Crystal, Space group, System, Functional, Remark, Result
PtFe, -, "thin (110)-oriented layer, ≈8 Å thick, Fe → Ru substitution at the outermost Fe sites", LDA, -, vacuum work function 5.6 eV
Hf2TiCN2, Imm2, "neutral B interstitial, 30-atom cell, from the pure elements", PBEsol, doubtful: it includes the strain energy of another functional's geometry, defect formation energy 3.4 eV
EuAgAs, #194, "tin at the arsenic position (Sn_As), with 25% tin", PBE, -, net spin magnetisation per cell 27.46 Bohr magnetons; largest atomic spin magnetic moment 6.562 Bohr magnetons
LaPd2Sb2, #129, "(100) surface, 9.3-Å-thick slab", r2SCAN, -, density of states within about 0.2 eV of the Fermi energy 0.515 states/eV per atom